the reaction O3* → O2* + O* on Ru(0001) precovered with 9.8 O per nm², 1.02 nm² cell | RPBE//rev-vdW-DF2 (remark: no saddle was found on the path) | maximum of the proposed path's energy profile (separately adsorbed products set to zero): 2.01 eV | peak energy of the proposed reaction pathway with respect to the gaseous reactant: -1.53 eV
the reaction Al(CH3)3* → Al(CH3)2* + CH3* on Al/Ni-terminated NiAl(110) precovered with 12.8 Al per nm², 0.94 nm² cell | optB88-vdW//rev-vdW-DF2 (remark: the same calculation in rev-vdW-DF2 missed its lab check on clean surfaces' barriers; an adsorbed state may be short-lived; the surface itself rearranges; no saddle, as the path falls straight to the products; a reactant or product has no intact minimum) | maximum of the proposed path's energy profile (separately adsorbed products set to zero): 0.11 eV
dissociation of adsorbed SiH4 into adsorbed SiH3 and H on (CH3)3CN-precovered Mo(110) (1.7 (CH3)3CN per nm²), lateral cell area: 1.75 nm² | optB88-vdW//rev-vdW-DF2 (remark: the same calculation in rev-vdW-DF2 missed its lab check on clean surfaces' barriers; an adsorbed state may be short-lived; no saddle was found on the path) | maximum of the proposed path's energy profile (separately adsorbed products set to zero): 0.38 eV